Within r2SCAN+rVV10, polar orthorhombic (Pca21) Hf0.5Zr0.5O2 (clamped to the polar phase's (001) plane at +3% biaxial strain, in its own lowest orientation, one quasi-random Hf16Zr16O64 cell) (remark: not checked against measurements) is found to have a shortest cell edge in the pseudocubic setting of 4.951 Å, a second-longest pseudocubic lattice parameter of 5.191 Å and a longest edge of the pseudocubic cell of 5.408 Å. Within r2SCAN, B at a (10-13)[1-210] STGB in hcp Ru (interstitial dopant, areal concentration 2.25×10¹⁸ m⁻²) is found to have a shortest B–Ru interatomic distance of 2.12 Å, a q_Bader(B solute) of -0.18 e and a segregation-induced normal expansion of the grain boundary, relative to the undecorated boundary of 0.06 Å. Within ωB97X-D3(BJ), gaseous TaCl5(thf) (name: pentachloro(tetrahydrofuran)tantalum) is found to have a Hirshfeld charge on Ta of 0.57 e, a minimum Hirshfeld charge on a single Cl atom of -0.18 e, a maximum Cl partial atomic charge (Hirshfeld) of -0.11 e and a Hirshfeld charge on the tetrahydrofuran ligand of 0.26 e. the WSe2 (bottom)/MoSSe (top) bilayer with stacking sequence AbA BcB and S-Mo-Se planes in ascending order (sites labeled bottom to top, uppercase for anions and lowercase for cations, strained to the same lattice parameter) was studied in LDA (remark: not checked against measurements), where its vacuum-aligned VBM (upper-side vacuum) equals -4.727 eV and its CBM vs. vacuum (top surface) equals -3.948 eV. Within DD-PBE0 on HSE06 geometries, Cr on the Ga site (Cr(Ga)) in beta-gallium(III) oxide (charge +2, spin 1/2, on the Ga site with 4 O at a mean 1.84 Å, about Cs symmetry, nucleus: Ga with 6 O at 1.90 to 2.14 Å, 3.33 Å from the atom with the most spin) (remark: the isotropic part lacks core polarization) is found to have a Fermi contact term for ⁶⁹Ga of 11.2 MHz and a dipolar hyperfine coupling T(⁶⁹Ga) (A∥ = A_iso + 2T) of 1.06 MHz. the product complex of the gas-phase ligand exchange SiBr4 + AlH(CH3)2 → SiHBr3 + Al(CH3)2Br (singlet) was studied in PBE0-D3(BJ)//ωB97X-D3(BJ) (remark: not checked against measurements), where its H − H(separated reactants) at 298 K equals -121.8 kJ mol⁻¹. Within HSE06, In on the Zn site (In(Zn)) in ZnSe (zinc selenide) (remark: this method missed its lab check) is found to have a max. stable charge state q of 1 e and a lowest stable defect charge state of 0.00 e. a-In-Ga-Zn-O (In:Ga:Zn = 3:1:2) containing an H_i defect (averaged over sites, Fermi level at EC, chemical potential from ½H2) was studied in HSE06 (relaxed in HSE06) (remark: a learned potential made the glass; not checked against measurements), where its formation energy of the defect in the +1 charge state equals -0.94 eV and its formation energy in charge state -1 (hydride configurations only for charge -1) equals 1.22 eV. Within HSE06 (partly with r2SCAN force constants) + T-matrix and Boltzmann transport, Ge on the C site (Ge(C)) in 3C-silicon carbide (charge state 0, defect concentration 1×10²⁰ cm⁻³, T = 300 K, within the RTA) (remark: the same calculation in r2SCAN missed its lab check; may not be converged in the phonon mesh) is found to have a cut-off frequency below which phonon modes account for 50% of the lattice heat conduction of 2.1 THz and a phonon mean-free-path threshold below which 50% of heat conduction occurs of 2100 nm. Within r2SCAN+rVV10, the reaction thiophene → C4H4S* (with its ring open) on clean TiN(100) surface (cell footprint 1.16 nm²) (remark: this method missed its lab check on barriers) is found to have an activation barrier relative to the adsorbed state of 0.91 eV and a transition-state energy relative to the separated reactants of -0.38 eV. Within transition-state theory on PBE0-D3(BJ) on r2SCAN+rVV10 geometries, one He atom in glassy InGaZnO4 (remark: not checked against measurements; a learned potential made the glass; uncertain by an order of magnitude or more; a real film may be far more permeable; in some cells the energy may include a settling of the glass) is found to have a log10 permeability in mol/(m s Pa) at 25 °C (dilute-gas limit, median of 5 cells) of -39.5, a log10 permeability in mol/(m s Pa) at 200 °C (dilute-gas limit, median of 5 cells) of -29.9 and a log10 permeability in mol/(m s Pa) at 400 °C (dilute-gas limit, median of 5 cells) of -25.0. The reaction Ru(tmm)(CO)3 → Ru(tmm)(CO)2* + CO (Ru(tmm)(CO)3 = tricarbonyl(trimethylenemethane)ruthenium) at a full inhibitor layer of bis(dimethylamino)dimethylsilane (bound by SiMe2(NMe2)2 + H* → SiC4H12N* + C2H7N; 2.0 per nm²), less one molecule per cell, on β-Si3N4(0001) with surface group densities of 6.0 nm⁻² (OH) and 6.0 nm⁻² (NH) (1.50 nm² supercell, gas pressure 10 Pa) was studied in transition-state theory on r2SCAN+rVV10 (remark: not checked against measurements; the reference layer relaxed to a lower form; the slab has a lower form; with estimated vibrations), where its Arrhenius activation energy of the surface reaction starting from the adsorbed state at 250 °C equals 1.66 eV, its lg(A/s⁻¹) for the forward reaction of the adsorbed reactant, T = 250 °C equals 13.7, its log10(k/s⁻¹) from the adsorbed state at 250 °C equals -2.4, its log10(k_−1/s⁻¹) for the reverse step at 250 °C equals 10.3 and its log10 of the reaction probability at 250 °C equals -14.3. Within r2SCAN+rVV10, the reaction [C4H4N]* + Mo(CO)6 → [C4H4N]Mo(CO)5* + CO at a full inhibitor layer of pyrrole (bound by pyrrole → C4H4N* + ½ H2; 4.6 per nm²) on clean Mo(110) (cell footprint 1.54 nm²) is found to have a Bader charge of the reacting N atom at the transition state of -1.14 e, a Bader charge of the reacting Mo atom at the transition state of 1.41 e and a Bader charge of the reacting C atom at the transition state of 1.14 e. Interstitial O neighboring interstitial O (O(i)–O(i)) in low quartz (silica) (charge -2, atom: O with 2 Si at 1.58 to 1.75 Å, 2.4 Å from the defect) was studied in HSE06 ΔSCF on r2SCAN geometries (remark: such values missed their lab check), where its EB(O 1s) − EB(O 1s, perfect crystal) equals -3.18 eV. Within B2GP-PLYP-D3(BJ)//ωB97X-D3(BJ), the gas-phase ion-pair formation e⁻ + SnH2(NCMe) → SnH2⁻ + MeCN⁺ + e⁻ (NCMe: acetonitrile) (remark: not checked against measurements) is found to have a thermodynamic threshold (T = 0 K) of 11.57 eV. Within DD-PBE0, an O vacancy in amorphous Ga-Zn oxide (Ga:Zn = 2:1) (168-atom sample no. 6, Fermi level at the conduction band minimum, against ½O2) (remark: a learned potential made the glass; not checked against measurements; the highest saddle's energy is only estimated) is found to have an E_f + Em (lowest formation energy, long-range migration barrier), q = +2 of 6.40 eV.